[transition-state theory on optB88-vdW//r2SCAN+rVV10] clean TiN(100), TiCl4 adsorbed on a full inhibitor layer of acetic acid (bound by AcOH → C2H3O2* + ½ H2; 5.6 per nm²), 10 Pa gas pressure, 1.78 nm² cell (remark: not checked against measurements; the adsorbed precursor is ionized, so this holds only at about one per cell; with estimated vibrations): log10 of the fractional coverage of physisorbed or chemisorbed intact molecules in equilibrium with the gas at 250 °C, not counting reactions = -5.8
[HSE06-D3(BJ)//r2SCAN+rVV10] α-Al2O3 (0001), clean surface, reaction Al* + 3 Hdmae(g) → Al vacancy holding 3 H + Al(dmae)3(g) (dmae = 2-dimethylaminoethoxide) at a top Al atom (originally bonded to 3 O), 1.37 nm² supercell (remark: r2SCAN+rVV10 missed its lab check on which materials etch): energy change of the overall reaction per etched atom = -1.85 eV